Task: estimate the RPBE result for a single Cr atom adsorbed on Ir(111) (remark: the same calculation in r2SCAN+rVV10 missed its lab check on metal adatoms).
Answer: ΔE_ads from the free atom (negative = exothermic) -3.019 eV

Q: What does r2SCAN+rVV10 give for the reaction Si-CH3 + H2 → Si-H + CH4 of one molecule with one Si-CH3 bond in porous organosilicate glass (SiCOH) with two methyl groups to three Si (modelled as Si27C18O45H54) (at one 1.84 Å bond picked for a low transition state, with the attacked Si bonded to 3 O and 1 C, and the leaving C to 3 H and 1 Si at angles of 110°, 111° and 111° to the bond) (remark: barely checked against measurements; the glass is a bond-switching model; other bonds change too; probably about 0.2 eV too low, to judge by coupled cluster on molecules)?
A: The saddle-point energy (isolated molecule + pristine glass taken as zero) is 2.90 eV and the barrier to reaction from the molecule's energetically most favourable state beside the bond is 2.95 eV.

Q: What does transition-state theory on r2SCAN+rVV10 give for one triplet O2 molecule in Al₂SiO₅ in non-crystalline form (at one cell's bottleneck, in a ring of 3 Al, 3 Si and 6 O atoms, centred 1.58 Å from the nearest atom of the undisturbed glass, closest contact O to O 2.38 Å) (remark: not checked against measurements; a learned potential made the glass; bonds of the glass change; the search can miss sites where the gas takes an electron or reacts; uncertain by an order of magnitude or more; a real film may be far more permeable)?
A: The log10 permeability coefficient (mol m⁻¹ s⁻¹ Pa⁻¹) for that cell at 25 °C, dilute gas is -46.9, the log10 permeability coefficient (mol m⁻¹ s⁻¹ Pa⁻¹) for that cell at 200 °C, dilute gas is -35.4, the log10 permeability coefficient (mol m⁻¹ s⁻¹ Pa⁻¹) for that cell at 400 °C, dilute gas is -29.5 and the log10 permeability coefficient (mol m⁻¹ s⁻¹ Pa⁻¹) for that cell at 900 °C, dilute gas is -23.5.

Q: What does r2SCAN+rVV10 give for a surface Si atom (bonded to 3 O, and to O of the adsorbate; 2.3 Å below the adsorbate-free surface's top heavy atom) beside reacted O2 (turned into CH3O2 (with CH3 from the slab, on Si)) on α-cristobalite SiO₂(101) surface with 4.9 Si-CH₃ groups per nm² (coverage 0.61 per nm²) (remark: other products may be lower)?
A: The d(Si–O) is 1.61 Å and the d(Si–O_ads) is 1.66 Å.

Task: estimate the r2SCAN ΔSCF on r2SCAN+rVV10 geometries result for a Cl atom (in Cl3Si; bonded to Si) of reacted SiCl4 (split into Cl3Si (on Ti) and Cl (on Ti)) on bare TiN(100) (coverage 0.86 per nm²) (remark: not checked against measurements; other products may be lower; a charge-transfer final state, so the main line may lie higher).
Answer: Cl 2p3/2 core-electron binding energy shift (ΔCEBE) relative to Cl bound to Si in an isolated SiCl₄ molecule once the adsorbate-free substrate's work function is added -4.23 eV and final-state term of ΔBE(Cl 2p3/2) vs. Cl bonded to Si in gas-phase SiCl₄, after adding the work function Φ of the adsorbate-free surface -2.00 eV

Task: estimate the optB88-vdW//r2SCAN+rVV10 result for the reaction C4H12NSi* + H2O → C4H13NOSi + H* at a full inhibitor layer of bis(dimethylamino)dimethylsilane (bound by SiMe2(NMe2)2 + H* → SiC4H12N* + C2H7N; 2.0 per nm²) on β-Si3N4(0001) with 6.0 OH and 6.0 NH per nm² (1.50 nm² cell) (remark: r2SCAN+rVV10 missed its lab check on layers' densities and losses; the slab has a lower form).
Answer: activation barrier from the adsorbed state 1.50 eV, energy of the transition state with respect to the separated reactants 1.10 eV, ΔE_rxn (separated reactants → adsorbed products) -0.35 eV, reaction energy to the fully separated products, referenced to the separated reactants 0.86 eV and energy required to desorb the gaseous product 1.21 eV

Q: What does LDA give for rutile-phase TiO₂ ((110) film strained 25% of the way to the lattice of SnO2, space group Ima2, the ideal rutile cell's axes a ≤ b) (remark: not checked against measurements; functionals disagree on whether it's polar; its symmetry isn't settled; undoped rutile TiO2 comes out much too soft)?
A: The mean Ti polar displacement ⟨ua⟩ is 0.000 Å, the mean polar off-centring of titanium along the b axis is 0.000 Å and the average Ti polar off-centering along c is 0.038 Å.

Q: What does HSE06 on r2SCAN geometries give for a Ga atom (bonded to 4 O; 2.72 Å from the defect) at an O vacancy holding one H (charge +1; as H on metal; the missing O was bonded to 1 In and 2 Ga; nearest metals Ga at 1.8 Å, In at 2.0 Å, Ga at 2.7 Å, Ga at 3.0 Å and In at 3.2 Å) in amorphous In-Ga-O with In:Ga = 1:1 (remark: such values missed their lab check; a learned potential made the glass)?
A: The nuclear quadrupole coupling constant C_Q of ⁷¹Ga is -27.0 MHz.

Q: What does LAK + Landauer transport give for the Σ97 (5 5 12)[1-10] symmetric tilt grain boundary in bcc W (remark: the same calculation in r2SCAN missed its lab check)?
A: The RA is 1.41 fΩ m², the 1 − T̄ (T̄ = mean electron transmission probability) is 51.0 % and the Landauer–Büttiker conductance per unit area is 0.3617 ×10¹⁵ S/m².

Task: estimate the r²SCAN result for an O atom (neighbours Ga at 1.84 Å (which has 4 O), In at 2.10 Å (4 O), In at 2.14 Å (4 O); 3.48 Å from the defect) at an O vacancy (charge 0; the missing O was bonded to 3 In and 1 Zn; nearest metals In at 1.7 Å, Zn at 2.0 Å, In at 2.5 Å, In at 2.9 Å and In at 2.9 Å) in amorphous InGaZnO4 of low density (5.53 g/cm³) (remark: such values missed their lab check; a learned potential made the glass).
Answer: nuclear quadrupole coupling constant C_Q of ¹⁷O 5.65 MHz and ηQ 0.24

Q: What does rev-vdW-DF2 give for the band of the antisymmetric deformation of CH3 bonded to Ru and Si (the lower in wavenumber of 2 such; 2 modes per cell) at the reacting site before the step Cl* + SiMe3* → SiMe3Cl (earlier: SiMe3Cl dissociates at its bond to Cl) on bare Ru(0001) surface (1.0 nm² cell) (remark: not checked against measurements)?
A: The IR intensity per cell with the field normal to the surface is 3.0 km/mol.

Task: estimate the ωB97M-V//ωB97X-D3(BJ) result for the gas-phase dissociation AlMe2(OEt)⁺ → AlMe(OEt)⁺ + CH3 (remark: not checked against measurements).
Answer: reaction energy for dissociation at 0 K 0.82 eV

Task: estimate the r2SCAN with half a core hole result for an O atom (neighbours In at 2.01 Å (which has 5 O), In at 2.08 Å (6 O), In at 2.16 Å (5 O); 2.69 Å from the defect) at an O vacancy (charge +2; the missing O was bonded to 2 In and 2 Zn; nearest metals Zn at 2.2 Å, In at 2.4 Å, In at 2.5 Å, Zn at 2.7 Å and Ga at 3.4 Å) in amorphous oxide with a metal composition of In:Ga:Zn = 3:1:1 (1 eV broadening, energy scale calibrated to ZnO's measured peak) (remark: such values missed their lab check; a learned potential made the glass).
Answer: X-ray absorption onset E_onset at the O K edge (0.25 Mb criterion) 531.09 eV, centroid energy of the O K-edge absorption spectrum between 528 and 548 eV 538.55 eV, 1st peak energy in O K-XANES (of 4 peaks) 533.6 eV, photon energy of O K-edge absorption peak 2 of 4 537.2 eV, hν at O K-edge XAS peak 3 of 4 540.0 eV and 4th peak energy in O K-XANES (of 4 peaks) 545.6 eV

Task: estimate the transition-state theory on PBEsol result for a single Cu atom adsorbed on the Rh(111) surface at a biaxial tensile strain of 3% (remark: not checked against measurements).
Answer: site-to-site jump frequency per path along the easiest direction at 25 °C 1.8e+10 s⁻¹ and site-to-site jump frequency per path along the easiest direction at 100 °C 4.6e+10 s⁻¹

Q: What does r2SCAN+rVV10 give for the reaction MoCl5 → MoCl4* + Cl* at a full inhibitor layer of dichlorodimethylsilane (bound by SiMe2Cl2 + H* → SiC2H6Cl* + HCl; 3.6 per nm²), less one molecule per cell, on amorphous Al2O3 with 7.2 OH per nm² (1.11 nm² cell) (remark: one patch of a glass that a learned potential made; the slab has a lower form)?
A: The Bader charge of the reacting Al atom at the transition state is 2.59 e, the Bader charge of the reacting O atom at the transition state is -1.61 e, the Bader charge of the reacting Mo atom at the transition state is 2.09 e and the Bader charge of the reacting Cl atom at the transition state is -0.57 e.

Task: estimate the r2SCAN+rVV10 result for wurtzite AlN containing 33.3 at.% erbium relative to total cations (stress-free, one quasi-random Al32Er16N48 cell, single domain) (remark: not checked against measurements).
Answer: piezoelectric constant e33 2.09 C/m2, piezoelectric constant e31 -0.77 C/m2, piezoelectric constant e15 -0.37 C/m2 and piezoelectric stress constant e31,f of a clamped thin film -1.89 C/m2

Task: estimate the r2SCAN ΔSCF on r2SCAN+rVV10 geometries result for a Si atom (bonded to 3 H and N, and to 2 O of the surface) of intact adsorbed trisilylamine on OH-terminated m-HfO₂(1̄11) (terminal OH: 2.3 nm⁻², bridging OH: 2.3 nm⁻²) (coverage 0.76 per nm²) (remark: not checked against measurements).
Answer: Si 2p3/2 binding energy shift relative to Si bonded to 3 H and N in gas-phase SiH₃(NSi₂H₆) -1.25 eV, initial-state part of the Si 2p3/2 shift (relative to Si bonded to 3 H and N in gaseous SiH3(NSi2H6)) 0.40 eV and final-state (screening) part of the Si 2p3/2 shift (relative to Si bonded to 3 H and N in gaseous SiH3(NSi2H6)) -1.65 eV

Task: estimate the transition-state theory on PBE0-D3(BJ) result for the gas-phase reaction Zn(OEt)2 + HF → ZnF(OEt) + EtOH (remark: not checked against measurements; the saddle lies below the separated products; the reactants first form a complex; the barrier from the reactants' complex may be much higher; at the collision or kT/h limit).
Answer: log10(k_obs/s⁻¹) under pseudo-first-order conditions, 100 Pa co-reactant, 300 °C 6.9

Task: estimate the r2SCAN-D4/SMD//B3LYP-D4 with no outer waters result for the aqueous equilibrium [Au(H2O)2]⁺ + C3H2O4²⁻ ⇌ [Au(C3H3O4)(OH)]⁻ + H2O (ligand, in any protonation state: malonate) (remark: the same calculation in ωB97M-V/SMD missed its lab check; the method's mean absolute error on like measurements is 8.8 log units).
Answer: log stability constant (log₁₀ K) at 25 °C 17.5

Task: estimate the rev-vdW-DF2 result for the reaction CH3CH(CH3)O* → CH3C(CH3)O* + H* on Al-terminated γ-TiAl(110) (remark: this method missed its lab check).
Answer: activation energy (Ea) relative to the adsorbed reactant state 1.57 eV

Q: What does r²SCAN give for a Zn atom (bonded to 4 O at 1.90 to 2.13 Å) in amorphous In-Ga-Zn oxide (In:Ga:Zn = 1:1:2) (defect-free, quenched sample 5) (remark: such values missed their lab check; a learned potential made the glass; the sign means little, as η is near 1)?
A: The C_Q (e²qQ/h) of ⁶⁷Zn is 26.9 MHz and the ηQ is 0.94.

Q: What does LAK + defect scattering theory give for vanadium on the Mo site in molybdenum disilicide (I4/mmm) (remark: not checked against measurements; only the initial slope, as a whole at.% may add far less; may not be converged with the cell's size)?
A: The direction-averaged residual resistivity per atomic percent in the dilute limit is 22.7 μΩ cm per at.%.

Q: What does r²SCAN give for interstitial H in a metal/insulator/metal stack of amorphous Al₂O₃ between W(110) electrodes, with 6.2 more O per nm² (8.6 Å from the electrode's outer plane at interface 1, in the amorphous Al2O3, 8.8×10¹³ per cm²) (remark: one site in one model; a lone defect's would differ; only one void was searched; not checked against measurements)?
A: The defect formation energy for electrons exchanged with the electrode Fermi level, with respect to H₂ molecules is -0.68 eV.

Q: What does optB88-vdW//r2SCAN+rVV10 give for the reaction [C5H4N]* + Hf(NEtMe)4 → NEtMe* + [C5H4N]Hf(NEtMe)3* (Hf(NEtMe)4 = tetrakis(ethylmethylamido)hafnium) at a full inhibitor layer of pyridine (bound by pyridine → C5H4N* + ½ H2; 4.7 per nm²) on bare Cu(111) surface (1.48 nm² cell) (remark: not checked against measurements; a surface atom is drawn up, over an unknown barrier; from a constrained structure, not a true saddle)?
A: The energy of the transition state with respect to the separated reactants is 2.63 eV and the activation barrier from the adsorbed state is 3.58 eV.